Computed values

DFT-r2SCAN predicts that LaAuAsF (space group P4/nmm) has a PDOS(E_F) of lanthanum 5d orbitals per eV per atom of La of 0.003, a PDOS(E_F) of lanthanum 4f orbitals per eV per atom of La of 0.004, a PDOS(E_F) of gold 5d orbitals per eV per atom of Au of 0.004, a PDOS(E_F) of arsenic 4s orbitals per eV per atom of As of 0.00, a PDOS(E_F) of arsenic 4p orbitals per eV per atom of As of 0.015 and a PDOS(E_F) of fluorine 2p orbitals per eV per atom of F of 0.00.
r2SCAN+rVV10 predicts that RbPdTe (space group C2/m) has a PDOS(E_F) of palladium 4d orbitals per eV per atom of Pd of 0.35, a PDOS(E_F) of tellurium 5s orbitals per eV per atom of Te of 0.016 and a PDOS(E_F) of tellurium 5p orbitals per eV per atom of Te of 0.48.